Calculated properties

GGA-PBEsol run on theta-aluminum(III) oxide, K interstitial defect (K_i), ground-state configuration along the migration path (remark: not checked against measurements) finished: minimum principal component of the elastic dipole tensor, charge state +1, Fermi level at the valence band maximum (positive for expansion) = 11.8 eV, middle of the three eigenvalues of the elastic dipole P, charge state q = +1, Fermi level pinned at the VBM, P > 0 for expansion = 19.1 eV, maximum eigenvalue of the elastic dipole tensor P_ij for q = +1 and E_F = E_VBM (positive = expansive) = 37.1 eV
r²SCAN run on diamond cubic Si [Fd-3m], Al on Si's site next to interstitial Cr, in its lowest form at each charge finished: minimum principal component of the elastic dipole tensor, charge state +1, Fermi level at the valence band maximum (positive for expansion) = 3.8 eV, middle of the three eigenvalues of the elastic dipole P, charge state q = +1, Fermi level pinned at the VBM, P > 0 for expansion = 6.7 eV, maximum eigenvalue of the elastic dipole tensor P_ij for q = +1 and E_F = E_VBM (positive = expansive) = 10.0 eV
DD-r²SCAN run on monoclinic hafnium(IV) oxide, Nb-N pair (Nb_Hf–N_i), lowest formation energy configuration for each q (remark: not checked against measurements) finished: minimum principal component of the elastic dipole tensor for q = 0 (positive = expansive) = -3.4 eV, intermediate eigenvalue of the elastic dipole tensor in charge state 0 (positive for lattice expansion) = 3.8 eV, largest principal value of the elastic dipole tensor in charge state 0 (positive for lattice expansion) = 10.2 eV